{"formula": "WMoS2Se2", "case": "sheet, +1.5% biaxial strain in its plane", "xc": "HSE06@PBE", "computed min. direct gap [eV]": 1.858}